the aqueous cleavage of the Si-Ge bond of Si(OSiH3)(GeH3)2-GeH3 (a cluster model of SiGe under its native oxide) by HF (extra explicit waters: 3, etchant: 1 M, mechanism: associative) was studied in ωB97M-V/SMD//B3LYP-D4 (remark: this method missed its lab check; ωB97M-V's barriers for Ge and SiGe are far above those from measured etch rates), where its gas-phase electronic part of the Gibbs energy barrier at 25 °C equals 87.2 kJ/mol, its continuum solvation part of the Gibbs energy barrier at 25 °C equals -66.8 kJ/mol, its zero-point part of the Gibbs energy barrier at 25 °C equals 3.9 kJ/mol, its thermal enthalpy part of the Gibbs energy barrier at 25 °C equals 1.3 kJ/mol and its entropic (-TΔS) part of the Gibbs energy barrier at 25 °C equals 50.1 kJ/mol.
titanium atom replacing platinum in a free-standing 1T-PtSe$_2$ monolayer was studied in rev-vdW-DF2 (remark: a lower bound, as the guest's own compounds aren't counted; not checked against measurements), where its formation energy when neutral (Pt-rich, with Ti from hcp Ti) equals -1.85 eV and its formation energy when neutral (Se-rich, with Ti from hcp Ti) equals -2.73 eV.
Within r2SCAN+rVV10, vanadium on W's site in free-standing monolayer 2H-WTe$_2$ (remark: such values missed their lab check) is found to have a transition level above valence band (0/-1) of 0.42 eV, a transition level below conduction band (0/-1) of 0.76 eV and a transition level relative to the vacuum level (0/-1) of -4.46 eV.
Within LAK on r2SCAN geometries, an In atom (bonded to 6 O; 3.92 Å from the defect) at an O vacancy holding one H (charge -1; as H on metal; the missing O was bonded to 2 In and 1 Zn; nearest metals In at 1.8 Å, In at 1.8 Å, Zn at 2.0 Å, Ga at 3.0 Å and Ga at 3.4 Å) in amorphous InGaZnO4 (cooled at 3 K/ps) (remark: such values missed their lab check, which had only other elements; a learned potential made the glass; metals trap two of the electrons, and in HSE06 such forms are almost never as stable as charge +1; the sign means little, as η is near 1) is found to have a quadrupole coupling C_Q of ¹¹⁵In of -136 MHz.
Within LAK on r2SCAN geometries, an O atom (bonded to 2 In and 1 Ga; 1.91 Å from the defect) at interstitial H (charge +1; as a hydroxyl; nearest metals In at 2.6 Å, Ga at 2.6 Å, In at 2.7 Å, Ga at 2.7 Å and Ga at 3.0 Å) in amorphous In-Ga-Zn oxide (In:Ga:Zn = 2:2:1) (remark: such values missed their lab check; a learned potential made the glass) is found to have a quadrupole coupling C_Q of ¹⁷O of 3.05 MHz.
Within PBEsol Born charges, the cell's unreacted O-H bonds (1, held in place) around the step O-H* + O-HfCl3* → (O)2HfCl2* + HCl (earlier: HfCl4 binds at O-H and loses Cl as HCl) on amorphous SiO$_2$ with 4.1 OH/nm² (1.5 nm² supercell) (remark: not checked against measurements; one small patch, and a learned potential made the glass; rough, from few k-points) is found to have a summed infrared intensity of their stretches (before the step, field normal to the surface) of 0.0 km/mol.
Within ωB97M-V//ωB97X-D3(BJ), the gas-phase ion-pair formation e⁻ + NbO(NH2)2 → NbO(NH2)⁺ + NH2⁻ + e⁻ (remark: not checked against measurements) is found to have a thermochemical threshold energy at 0 K of 10.70 eV.
Within LDA on r2SCAN+rVV10 geometries, a free-standing (110) film of 4 cation layers cut from tetragonal (P42/nmc) ZrO2 (indexed on a 3.6 × 3.6 × 5.2 Å cell, with 2 × (O replaced by 2 F) on each face per 26 Å² cell) (remark: not checked against measurements) is found to have an energy of the crystal that it was cut from relative to the bulk monoclinic (P21/c) phase of 54.7 meV per cation.